First-principles data

PBEsol on r2SCAN+rVV10 geometries run on free-standing (001) slab of monoclinic (P21/c) Hf0.5Zr0.5O2 with 6 cation layers, Hf and Zr in alternate planes, 2×1 cell, bare, doped with 2 Ga for Hf and 1 O vacancy per 53 Å² cell, dopants in the outermost cation layer at the face with the lower vacuum level before doping (remark: not checked against measurements) finished: solution energy per Ga from beta-Ga2O3, precipitating monoclinic HfO2 = -0.193 eV per Ga, doping-induced change in the vacuum-level step (face with the higher undoped vacuum level minus face with the lower) = -0.45 eV